compound & space group & theory & anisotropy field μ0H_A (self-consistent r2SCAN) [T] & κ (magnetic hardness, r2SCAN, self-consistent) & upper bound on the magnetic energy product calculated self-consistently with r²SCAN [kJ/m³] & r²SCAN-calculated μ_0M_s [T] \\
\hline
Fe$_3$Ta & R$\bar{3}$m, No. 166 & r2SCAN meta-GGA & 7.9 & 1.75 & 328 & 1.28 \\
Fe$_9$Hf$_2$Th & R$\bar{3}$m, No. 166 & r2SCAN meta-GGA & 5.3 & 1.48 & 290 & 1.21 \\